DFT results

At the HSE06 on r²SCAN geometries level, an O atom (bonded to 1 In, 1 Ga and 1 Zn; 2.71 Å from the defect) at interstitial H (charge +1; as a hydroxyl; nearest metals Zn at 2.4 Å, Zn at 2.5 Å, Ga at 2.6 Å, In at 2.8 Å and Zn at 2.8 Å) in non-crystalline InGaZnO4 formed by cooling at 270 kelvin per picosecond (remark: such values missed their lab check; a learned potential made the glass; includes a lasting rearrangement of the glass) shows a nuclear quadrupole coupling constant C_Q of ¹⁷O of 4.77 MHz.